{"compound": "α-cristobalite SiO2(101) surface with 4.9 single silanol groups per nm²", "system": "band of the Si-O stretch of OH bonded to Mg and Si (one mode per cell) at the reacting site after the step Mg-O-H* + Hf(NMe2)4 → Mg-O-Hf(NMe2)3* + HNMe2 (earlier: MgCp2 binds at O-H and loses Cp as CpH, then H2O replaces the grafted group's Cp with OH, releasing CpH), simulation cell of 1.6 nm²", "method": "rev-vdW-DF2", "remark": "not checked against measurements; the product may have lower forms", "infrared intensity per cell for polarization perpendicular to the surface [km/mol]": 57}
{"compound": "(0001) surface of β-Si3N4 bearing 6.0 NH2 and 6.0 NH per square nanometer", "system": "band of the symmetric C-H stretch of CH3 bonded to C (one mode per cell) at the reacting site after the step N-H* + Ru(EtCp)(dmpd) → N-Ru(EtCp)* + Hdmpd (dmpd = 2,4-dimethylpentadienyl), simulation cell of 1.5 nm²", "method": "r2SCAN+rVV10", "remark": "not checked against measurements; the product may have lower forms", "infrared intensity per cell for polarization perpendicular to the surface [km/mol]": 0.0}